DFT results

DFT (r2SCAN) gives Ca4ZnCuO6 [C2/m, No. 12] a largest spin moment on one atom of 0.582 μB.

DFT-PBEsol predicts that Mg3ZnY2Si4 [Fmmm] (remark: doubtful: the cell and its end members may not have kept one structure) has an energy of mixing from Mg2YSi2 and Zn2YSi2 in the P4/mmm structure of 2.979 meV/atom.

hybrid DFT (HSE06) gives BaSrPt2As2 [P-3m1, No. 164] a volume of 24.8 Å³ per atom.

hybrid DFT (HSE06) predicts that HgIn4Sb4Se [R3m, No. 160] (using the HgIn4As4Se cell parameters) has a theoretical smallest direct gap of 0.388 eV.

hybrid DFT (HSE06) predicts that GaAl5P5Sb [P3m1] (on the lattice of GaAl5As5Sb) has a theoretical band gap of 0.62 eV.

DFT (r2SCAN) predicts that MgTlO6Br [P312, No. 149] (remark: without LO-TO splitting) has a highest zone-center phonon frequency of 639 cm⁻¹.

vdW-DF2 predicts that NiAu2Cu [Pmmm, No. 47] has a volume of 16.4 Å³ per atom.

MACE-MPA-0 (machine-learned potential) gives LaEu3Fe4C4 [I4mm, No. 107] (remark: doubtful: it relaxed to a cell whose proportions differ from the given one's by over 8%) a formation energy of -0.19 eV per atom.